InGaZnO4 (amorphous, low density, 4.75 g/cm³), Zn atom (bonded to 5 O; to 4 O without the defect; 3.17 Å from the defect) at interstitial H (charge -1; as a hydroxyl; nearest metals Ga at 2.4 Å, Ga at 2.5 Å, Zn at 2.5 Å, Zn at 3.2 Å and In at 3.4 Å) by LAK on r2SCAN geometries (remark: such values missed their lab check; a learned potential made the glass; metals trap two of the electrons, and in HSE06 such forms are almost never as stable as charge +1; includes a lasting rearrangement of the glass) => C_Q (e²qQ/h) of ⁶⁷Zn 25.0 MHz